Simulation summary

DFT-r2SCAN run on a-Al2O3 with a crystalline HfTaC2 overlayer (remark: a learned potential made the glass) finished: metal work function after separation from the dielectric = 3.278 eV, W_sep (unrelaxed) = 1.347 J/m^2
DFT-r2SCAN run on a-Al2O3 with an AgCo overlayer (remark: a learned potential made the glass) finished: metal work function after separation from the dielectric = 4.106 eV, W_sep (unrelaxed) = 0.591 J/m^2
DFT-r2SCAN run on a-Al2O3 with a crystalline HfNbC2 overlayer, interfacial oxygen 2 nm⁻² (remark: a learned potential made the glass) finished: metal work function after separation from the dielectric = 5.437 eV, W_sep (unrelaxed) = 3.276 J/m^2
DFT-r2SCAN run on largely disordered Sc3Cd on amorphous ZrO2 with 2 O/nm² between them (remark: a learned potential made the glass) finished: metal work function after separation from the dielectric = 3.268 eV, W_sep (unrelaxed) = 4.398 J/m^2
DFT-r2SCAN run on Ni3Cd on amorphous Al2O3 (remark: a learned potential made the glass) finished: metal work function after separation from the dielectric = 4.006 eV, W_sep (unrelaxed) = 0.914 J/m^2
DFT-r2SCAN run on a-Al2O3 with a Ti3Ir overlayer (remark: a learned potential made the glass) finished: metal work function after separation from the dielectric = 3.521 eV, W_sep (unrelaxed) = 3.480 J/m^2
DFT-r2SCAN run on a-ZrO2 with a crystalline HfWN2 overlayer, interfacial oxygen 2 nm⁻² (remark: a learned potential made the glass) finished: metal work function after separation from the dielectric = 4.911 eV, W_sep (unrelaxed) = 4.459 J/m^2
DFT-r2SCAN run on a-ZrO2 with a Tl3Al overlayer (remark: a learned potential made the glass) finished: metal work function after separation from the dielectric = 3.836 eV, W_sep (unrelaxed) = 0.827 J/m^2
DFT-r2SCAN run on a-ZrO2 with a largely disordered AlNi overlayer, interfacial oxygen 2 nm⁻² (remark: a learned potential made the glass) finished: metal work function after separation from the dielectric = 4.675 eV, W_sep (unrelaxed) = 3.075 J/m^2
DFT-r2SCAN run on a-Al2O3 with a crystalline Ti3NbN4 overlayer, interfacial oxygen 2 nm⁻² (remark: a learned potential made the glass) finished: metal work function after separation from the dielectric = 4.521 eV, W_sep (unrelaxed) = 2.519 J/m^2
DFT-r2SCAN run on a-HfO2 with a crystalline Zr3HfC4 overlayer (remark: a learned potential made the glass) finished: metal work function after separation from the dielectric = 3.853 eV, W_sep (unrelaxed) = 2.023 J/m^2
DFT-r2SCAN run on a-Al2O3 with a crystalline W3AlN4 overlayer (remark: a learned potential made the glass) finished: metal work function after separation from the dielectric = 4.315 eV, W_sep (unrelaxed) = 1.857 J/m^2
DFT-r2SCAN run on a-ZrO2 with a crystalline V3TiN4 overlayer (remark: a learned potential made the glass) finished: metal work function after separation from the dielectric = 3.110 eV, W_sep (unrelaxed) = 1.990 J/m^2
DFT-r2SCAN run on a-HfO2 with a Zr3Ni overlayer (remark: a learned potential made the glass) finished: metal work function after separation from the dielectric = 3.367 eV, W_sep (unrelaxed) = 3.439 J/m^2
DFT-r2SCAN run on Ir3Bi on amorphous HfO2 (remark: a learned potential made the glass) finished: metal work function after separation from the dielectric = 3.859 eV, W_sep (unrelaxed) = 0.231 J/m^2
DFT-r2SCAN run on a-Al2O3 with an IrW overlayer (remark: a learned potential made the glass) finished: metal work function after separation from the dielectric = 4.676 eV, W_sep (unrelaxed) = 2.291 J/m^2
DFT-r2SCAN run on crystalline Ti3ZrN4 on amorphous HfSiO4 with 4.5 O/nm² between them (remark: a learned potential made the glass) finished: metal work function after separation from the dielectric = 5.156 eV
DFT-r2SCAN run on crystalline Ag3Nb on amorphous Al2O3 with 4.5 O/nm² between them (remark: a learned potential made the glass) finished: metal work function after separation from the dielectric = 5.093 eV, W_sep (unrelaxed) = 2.596 J/m^2
DFT-r2SCAN run on a-HfO2 with a crystalline Nb3HfN4 overlayer, interfacial oxygen 7 nm⁻² (remark: a learned potential made the glass) finished: metal work function after separation from the dielectric = 6.103 eV
DFT-r2SCAN run on a-HfSiO4 with a Co3Os overlayer (remark: a learned potential made the glass) finished: metal work function after separation from the dielectric = 4.381 eV, W_sep (unrelaxed) = 1.141 J/m^2
DFT-r2SCAN run on a-ZrO2 with a crystalline V3ZrC4 overlayer (remark: a learned potential made the glass) finished: metal work function after separation from the dielectric = 3.569 eV, W_sep (unrelaxed) = 1.693 J/m^2
DFT-r2SCAN run on largely disordered HfTl on amorphous HfO2 with 2 O/nm² between them (remark: a learned potential made the glass) finished: metal work function after separation from the dielectric = 4.247 eV, W_sep (unrelaxed) = 3.364 J/m^2
DFT-r2SCAN run on a-HfSiO4 with an IrV overlayer (remark: a learned potential made the glass) finished: metal work function after separation from the dielectric = 4.153 eV, W_sep (unrelaxed) = 1.939 J/m^2
DFT-r2SCAN run on crystalline ZrC on amorphous ZrO2 (remark: a learned potential made the glass) finished: metal work function after separation from the dielectric = 3.785 eV, W_sep (unrelaxed) = 2.046 J/m^2
DFT-r2SCAN run on a-HfSiO4 with a crystalline MoTi overlayer, interfacial oxygen 2 nm⁻² (remark: a learned potential made the glass) finished: metal work function after separation from the dielectric = 4.435 eV, W_sep (unrelaxed) = 2.806 J/m^2
DFT-r2SCAN run on a-ZrO2 with a crystalline WN overlayer, interfacial oxygen 4.5 nm⁻² (remark: a learned potential made the glass) finished: metal work function after separation from the dielectric = 5.916 eV
DFT-r2SCAN run on largely disordered HfPd on amorphous HfO2 (remark: a learned potential made the glass) finished: metal work function after separation from the dielectric = 3.531 eV, W_sep (unrelaxed) = 3.944 J/m^2
DFT-r2SCAN run on a-Al2O3 with a TcSi overlayer (remark: a learned potential made the glass) finished: metal work function after separation from the dielectric = 4.531 eV, W_sep (unrelaxed) = 1.090 J/m^2
DFT-r2SCAN run on crystalline TaZrC2 on amorphous HfSiO4 with 7 O/nm² between them (remark: a learned potential made the glass) finished: metal work function after separation from the dielectric = 4.717 eV
DFT-r2SCAN run on a-HfO2 with a crystalline Mo3TaN4 overlayer, interfacial oxygen 7 nm⁻² (remark: a learned potential made the glass) finished: metal work function after separation from the dielectric = 6.577 eV
DFT-r2SCAN run on a-Al2O3 with a largely disordered NbNi overlayer (remark: a learned potential made the glass) finished: metal work function after separation from the dielectric = 3.894 eV, W_sep (unrelaxed) = 2.667 J/m^2
DFT-r2SCAN run on a-HfSiO4 with a crystalline Ti3HfN4 overlayer, interfacial oxygen 2 nm⁻² (remark: a learned potential made the glass) finished: metal work function after separation from the dielectric = 4.299 eV, W_sep (unrelaxed) = 2.371 J/m^2